Calculated properties

1. B5N2P2Sb (R3m): r2SCAN+SOC (remark: doubtful) density of states within about 0.2 eV of the Fermi energy 0.137 states/eV per atom
2. CoSnSi (P21/m): GGA-PBEsol density of states within about 0.2 eV of the Fermi energy 0.360 states/eV per atom, VRH shear modulus G 46.52 GPa, Hill Young's modulus EH 124.1 GPa, intraband plasma frequency ωp (isotropic average) 4.149 eV, direction-averaged ρλ 16.59 10⁻¹⁶ Ω m², Poisson's ratio (Hill) 0.333
3. HfTaZn (Fmmm, no. 69): HSE formation energy 0.0 eV atom⁻¹
4. LiZn₂AlO₄ (I4̄2m, no. 121): GGA-PBEsol volume 11 A^3/atom
5. Y₆Zn₃AlGa₂ (Immm, no. 71), +3.6% uniaxial strain along [001], other dimensions held: GGA-PBEsol (remark: without LO-TO splitting) highest phonon wavenumber at q = 0 (without LO–TO splitting) 258 cm^-1
6. LiAg₃HfSe₄ (P4̄3m, no. 215): LDA+U mh* (harmonic average over directions) 0.536 m_0, VRH shear modulus G 15.68 GPa, Hill Young's modulus EH 41.59 GPa, elastic constant C11 69.52 GPa, elastic constant C12 25.14 GPa
7. In₅N₄P (R3m, no. 160), -2.25% uniaxial strain along [0001]: r²SCAN lowest optical-branch frequency at the BZ center (negative for an imaginary mode) 37.75 cm^-1
8. TaMo3Se7Te (P3m1): r2SCAN+D3(BJ) formation energy -0.7 eV atom⁻¹
9. La2GaSbTe6 (Cm), on the lattice of La2InSbTe6: HSE06+D3(BJ) (remark: doubtful: this method may have relaxed the cell to another structure than the given one) theoretical bandgap 0.7 eV
10. Na2HgBr3Cl (Amm2): r²SCAN mean separation ⟨d⟩ between chlorine and its 4 closest neighbors 2.773 angstrom
11. BaSnZnSb₂ (Cmc2₁, no. 36), at 1 GPa: r²SCAN longest Sn bond length in the first coordination shell 2.986 angstrom, volume change -2.746 %
12. ordered Mg₀.₅Cd₀.₅O (I4̄2d, no. 122): GGA-PBEsol (remark: without LO-TO splitting) highest phonon wavenumber at q = 0 (without LO–TO splitting) 546 cm^-1